DFT results

compound  symmetry  method  C_abs/V of a small sphere in water (400–700 nm) [μm²/μm³]  C_abs/V of a small sphere in water (700–1350 nm) [μm²/μm³]
Mn3GeN  Pm-3m, cubic  r2SCAN  17  6.0
Ti3PdS6  P-31c, trigonal  r2SCAN  16  8.2
SnAu5La6  Cmmm, orthorhombic  r2SCAN  27  5.6
In2Ag3La  Cmmm, orthorhombic  r2SCAN  21  5.5
MgHf2Rh4Zn  R-3m  r2SCAN  18  4.6
Mg15Ga  P-6m2  r2SCAN  4.5  1.1
Al7Ni5Ca  Imm2, orthorhombic  r2SCAN  17  4.9
AlAu4P10  R3m, rhombohedral  r2SCAN  5.6  2.3
InHg6Na  Cmmm, orthorhombic  r2SCAN  13  5.2
SnCuY  P6_3mc, hexagonal  r2SCAN  14  2.6
SnCa3  P6_3/mmc, hexagonal  r2SCAN  19  4.3
Rh4Zr3Sc  Pmmm, orthorhombic  r2SCAN  18  6.6